First-principles data

Compound, Symmetry, System, Functional, Remark, Result
monoclinic NbMn3P4O16, Pm, -, PBE+U, -, largest spin moment on one atom 4.620 μB
PrBi2O4I, P4/mmm, -, PBE+U, -, largest spin moment on one atom 1.906 μB
orthorhombic CsKCoF5, Cmcm, -, r2SCAN, -, largest spin moment on one atom 3.160 μB
tetragonal SrMgNi4O8, I-4m2, ferromagnetic, PBEsol, -, largest spin moment on one atom 0.665 μB
trigonal Mg3NiGe2O8, P-3m1, -, PBE+U, -, largest spin moment on one atom 1.830 μB
EuCo2Si2, I4/mmm, -1% biaxial strain in the (001) plane, PBE, -, "largest spin moment on one atom 6.404 μB; energy relative to the unstrained cell 2.276 meV/atom; mean in-plane stress, positive in tension -2.404 GPa"
La2TiCoS6, Fm-3m, -, HSE06, doubtful, largest spin moment on one atom 1.064 μB
monoclinic FeGeO3, C2/c, (001) in-plane biaxial strain of +3%, PBE, -, "largest spin moment on one atom 3.305 μB; energy relative to the unstrained cell 5.185 meV/atom; mean in-plane stress, positive in tension 1.428 GPa"